{"compound": "MgZn7Se8", "space_group": "F-43m", "system": "B on Se's site, an ordered alloy, on the 16e site with 4 Zn neighbours at a mean 2.47 Å", "method": "DD-RSH-CAM", "d_min(B–Se), q = +3 [Å]": 1.99, "B dopant offset from the lattice site at q = +3 [Å]": 2.44, "d_min(B–Zn), q = 0 [Å]": 2.29, "B dopant offset from the lattice site at q = 0 [Å]": 0.00, "d_min(B–Zn), q = -1 [Å]": 2.08, "B dopant offset from the lattice site at q = -1 [Å]": 0.14}
{"compound": "ZnMgSe2", "space_group": "No. 115", "system": "boron substituting for magnesium (B_Mg), alloy with an ordered atomic arrangement", "method": "DD-RSH-CAM", "d_min(B–Se), q = +1 [Å]": 2.11, "B dopant offset from the lattice site at q = +1 [Å]": 0.01, "d_min(B–Se), q = -1 [Å]": 2.15, "B dopant offset from the lattice site at q = -1 [Å]": 1.47}